compound & theory & result \\
\hline
(20$\bar{2}$1) GB in Ru with O occupying interstitial sites 1 and 2 and substituting for Ru at the compressed site & LDA (SIESTA, on a learned potential's structure, single-ζ) & area-specific resistance 1.194 fΩ m² \\
elementary P diffusion step along the O–Si⁴⁺–O linkage around site no. 4 (θ(Si–O–Si) = 129°, 130°) at the model C Si(110)–SiO$_{2}$ interface subjected to -4.0% strain & PET-MAD (a learned potential) & formation energy with respect to the atom in crystalline silicon 4.61 eV; energy after the jump minus energy before -0.307 eV \\
Ru (11$\bar{2}$3) grain boundary with substitutional S at the tight site & PET-MAD (a learned potential) & segregation energy per defect -1.76 eV; grain boundary excess energy 0.601 J/m^2; excess volume 0.633 Å \\
adsorbed oxygen on a single-layer Li skin on Ag(111) (slab strained by -4%) & PET-MAD (a learned potential) & energy of adsorption of oxygen at 1/4 ML surface coverage -6.10 eV; O adsorption energy (θ = 1/4 → 1/2 ML) -4.15 eV; adsorption energy of oxygen on increasing the coverage from 1/2 to 1 ML -1.36 eV; ω$_{⊥}$ of adsorbed O at θ = 1/4 ML 513 cm^-1 \\
Σ9(114) Mo GB co-doped with O and C at interstitial positions 1 and 2, respectively, and another C replacing the Mo atom with the small local volume & LDA (VASP, on a learned potential's structure) & segregation energy per defect -1.97 eV; grain boundary excess energy -2.50 J/m^2 \\
S-doped a-Ti$_{0.33}$(Si,Ge)0.67/Si$_{0.5}$Ge$_{0.5}$ contact (sample 2, dopant on Ge site 4 in plane 2, with 2 Ge and 2 Si neighbors) & r2SCAN (VASP, relaxed) & segregation energy ΔE$_{seg}$ vs. bulk -1.40 eV; shift in the Schottky barrier for electrons -0.854 eV; dopant-induced volume change 2.09 Å^3 \\
Sn for Si in the film (site 10, with 5 Ti, 2 Ge and 2 Si as neighbours) at a contact of amorphous Ti0.33(Si,Ge)0.67 on Si0.5Ge0.5, sample 3 & r2SCAN (VASP, relaxed, spin orbit: False) & segregation energy ΔE$_{seg}$ vs. bulk 0.323 eV; shift in the Schottky barrier for electrons -0.0395 eV; dopant-induced volume change 3.43 Å^3 \\
indium dopant replacing silicon at site 1 of atomic plane 2 (coordinated by 4 Si) at the interface between silicon and amorphous Ti$_{0.33}$Si$_{0.67}$, sample 1 & a tunnelling model on r2SCAN (VASP, relaxed) & log10 of the specific contact resistivity in Ω·cm² -9.09 \\
B hop at Si(110)/SiO$_{2}$ (interface model A, path Si¹⁺-O-Si⁴⁺, across #34, Si-O-Si = 164°, strain ε = +0.7%) & PET-MAD (a learned potential) & formation energy with respect to the atom in crystalline silicon 1.30 eV; energy after the jump minus energy before 0.999 eV \\
Σ17(410) grain boundary in Cu with substitutional S at the tight site & PET-MAD (a learned potential, grain ang: 20, relaxed ang: 14) & segregation energy per defect -0.752 eV; grain boundary excess energy 0.504 J/m^2; excess volume 0.765 Å \\
a Σ9(114) grain boundary in Cu with C in hole 1 and C in hole 2 & LDA (VASP, on a learned potential's structure) & segregation energy per defect -0.257 eV; grain boundary excess energy 0.501 J/m^2 \\
a (10-12) grain boundary in Ru with its roomy atom taken out and its tight atom taken out, in a 2-fold cell & PET-MAD (a learned potential) & segregation energy per defect -0.359 eV; grain boundary excess energy 2.51 J/m^2; excess volume 0.576 Å \\